First-principles data

AlH(CH3)2F adsorbed on Al/Ir-terminated IrAl(110)
functional: rev-vdW-DF2
remark: a bond is so stretched that an adsorbate may be little more than its pieces; some starts fell apart, so it may be short-lived
d(Al–F) in the adsorbate: 1.82 Å

Al(CH3CH(CH2)CH3)2F adsorbed on Al-terminated Al3Ti(110)
functional: rev-vdW-DF2
remark: some starts fell apart, so it may be short-lived
d(Al–F) in the adsorbate: 1.88 Å

Al(CH3CH(CH2)CH3)2F adsorbed on Al/Co-terminated CoAl(110)
functional: rev-vdW-DF2
remark: some starts fell apart, so it may be short-lived
d(Al–F) in the adsorbate: 1.88 Å